Simulation summary

We ran scalar-relativistic Hartree-Fock on an isolated neutral P–Pd atom pair (lowest electronic state found, relative to the separated-atom limit) (remark: not checked against measurements) and found that its V(r = 1.2 Å) is 38.01 eV, its V(r = 1.3 Å) is 23.51 eV, its V(r = 1.4 Å) is 14.48 eV, its V(r = 1.5 Å) is 8.763 eV, its V(r = 1.6 Å) is 5.115 eV and its V(r = 1.8 Å) is 1.355 eV.

When an isolated pair of neutral Ru and Ba atoms (lowest electronic state found, relative to the separate atoms) is calculated with scalar-relativistic LDA (remark: not checked against measurements), the V(r = 1.4 Å) is 34.50 eV, the V(r = 1.5 Å) is 18.99 eV, the V(r = 1.6 Å) is 9.166 eV, the V(r = 1.8 Å) is -0.678 eV, the V(r = 2 Å) is -3.804 eV and the V(r = 2.2 Å) is -4.213 eV.

We ran scalar-relativistic ωB97M-V on an isolated pair of neutral Ar and Ru atoms (lowest electronic state found, relative to the separate atoms) (remark: not checked against measurements) and found that its V(r = 0.6 Å) is 822.6 eV, its V(r = 0.7 Å) is 499.7 eV, its V(r = 0.8 Å) is 302.7 eV, its V(r = 0.9 Å) is 183.1 eV, its V(r = 1 Å) is 114.4 eV and its V(r = 1.1 Å) is 73.88 eV.

When an isolated pair of neutral I and Ta atoms (lowest electronic state found, relative to the separate atoms) is calculated with scalar-relativistic MP2 (remark: not checked against measurements; lacks spin-orbit coupling, which matters here; less sure, as one determinant describes the pair poorly), the V(r = 2 Å) is 1.555 eV and the V(r = 2.4 Å) is -2.907 eV.

We ran scalar-relativistic LDA on an isolated neutral Mg–Cu atom pair (lowest electronic state found, relative to the separated-atom limit) (remark: not checked against measurements) and found that its V(r = 0.15 Å) is 11608.4 eV, its V(r = 0.2 Å) is 6650.7 eV, its V(r = 0.25 Å) is 4243.1 eV, its V(r = 0.3 Å) is 2776.2 eV, its V(r = 0.35 Å) is 1869.6 eV and its V(r = 0.4 Å) is 1301.7 eV.

When an isolated pair of neutral Bi atoms (lowest electronic state found, relative to the separate atoms) is calculated with scalar-relativistic MP2 (remark: not checked against measurements; lacks spin-orbit coupling, which matters here), the V(r = 1.2 Å) is 193.9 eV, the V(r = 1.3 Å) is 126.5 eV, the V(r = 1.4 Å) is 83.11 eV, the V(r = 1.5 Å) is 54.74 eV, the V(r = 1.6 Å) is 35.88 eV and the V(r = 1.8 Å) is 14.51 eV.

We ran scalar-relativistic PBE0 on an isolated neutral K–Ca atom pair (lowest electronic state found, relative to the separated-atom limit) (remark: not checked against measurements) and found that its V(r = 1.8 Å) is 7.784 eV, its V(r = 2 Å) is 4.636 eV, its V(r = 2.2 Å) is 2.974 eV, its V(r = 2.4 Å) is 2.025 eV, its V(r = 2.6 Å) is 1.411 eV and its V(r = 2.8 Å) is 0.985 eV.

When an isolated neutral Be–Hg atom pair (lowest electronic state found, relative to the separated-atom limit) is calculated with scalar-relativistic PBE0 (remark: not checked against measurements), the V(r = 0.15 Å) is 9239.8 eV, the V(r = 0.2 Å) is 5122.1 eV, the V(r = 0.25 Å) is 3161.3 eV, the V(r = 0.3 Å) is 2088.0 eV, the V(r = 0.35 Å) is 1428.4 eV and the V(r = 0.4 Å) is 1002.5 eV.

When an isolated neutral N–Co atom pair (lowest electronic state found, relative to the separated-atom limit) is calculated with scalar-relativistic CCSD(T) (remark: not checked against measurements; less sure, as one determinant describes the pair poorly), the V(r = 0.45 Å) is 548.3 eV.

When an isolated neutral Se–Y atom pair (lowest electronic state found, relative to the separated-atom limit) is calculated with scalar-relativistic Hartree-Fock (remark: not checked against measurements), the V(r = 1.3 Å) is 54.07 eV, the V(r = 1.4 Å) is 36.70 eV, the V(r = 1.5 Å) is 25.00 eV, the V(r = 1.6 Å) is 16.21 eV, the V(r = 1.8 Å) is 5.303 eV and the V(r = 2 Å) is -0.051 eV.

We ran scalar-relativistic ωB97M-V on an isolated neutral He–Lu atom pair (lowest electronic state found, relative to the separated-atom limit) (remark: not checked against measurements) and found that its V(r = 0.35 Å) is 649.4 eV, its V(r = 0.4 Å) is 458.5 eV, its V(r = 0.45 Å) is 330.9 eV, its V(r = 0.5 Å) is 242.7 eV, its V(r = 0.6 Å) is 136.9 eV and its V(r = 0.7 Å) is 82.30 eV.

When an isolated neutral Kr–Sb atom pair (lowest electronic state found, relative to the separated-atom limit) is calculated with scalar-relativistic CCSD(T) (remark: not checked against measurements), the V(r = 0.9 Å) is 354.7 eV, the V(r = 1 Å) is 229.2 eV, the V(r = 1.1 Å) is 153.5 eV, the V(r = 1.2 Å) is 105.5 eV, the V(r = 1.3 Å) is 73.45 eV and the V(r = 1.4 Å) is 51.41 eV.

We ran scalar-relativistic r2SCAN on an isolated pair of neutral Be and La atoms (lowest electronic state found, relative to the separate atoms) (remark: not checked against measurements; r2SCAN's free La atom has a configuration that isn't the lowest in CCSD(T)) and found that its V(r = 0.7 Å) is 180.5 eV, its V(r = 0.8 Å) is 116.1 eV, its V(r = 0.9 Å) is 77.46 eV, its V(r = 1 Å) is 52.29 eV, its V(r = 1.1 Å) is 35.04 eV and its V(r = 1.2 Å) is 23.19 eV.

We ran scalar-relativistic ωB97M-V on an isolated neutral Be–Cs atom pair (lowest electronic state found, relative to the separated-atom limit) (remark: not checked against measurements) and found that its V(r = 1.5 Å) is 11.27 eV, its V(r = 1.6 Å) is 8.357 eV, its V(r = 1.8 Å) is 5.081 eV, its V(r = 2 Å) is 3.342 eV, its V(r = 2.2 Å) is 2.102 eV and its V(r = 2.4 Å) is 1.280 eV.

When an isolated pair of neutral Be and Mn atoms (lowest electronic state found, relative to the separate atoms) is calculated with scalar-relativistic ωB97M-V (remark: not checked against measurements), the V(r = 0.35 Å) is 617.6 eV, the V(r = 0.4 Å) is 438.9 eV, the V(r = 0.45 Å) is 322.9 eV, the V(r = 0.5 Å) is 243.3 eV, the V(r = 0.6 Å) is 141.7 eV and the V(r = 0.7 Å) is 82.37 eV.

When an isolated pair of neutral Y and Zr atoms (lowest electronic state found, relative to the separate atoms) is calculated with scalar-relativistic ωB97M-V (remark: not checked against measurements), the V(r = 0.7 Å) is 772.7 eV, the V(r = 0.8 Å) is 487.1 eV, the V(r = 0.9 Å) is 312.5 eV, the V(r = 1 Å) is 202.3 eV, the V(r = 1.1 Å) is 131.7 eV and the V(r = 1.2 Å) is 85.61 eV.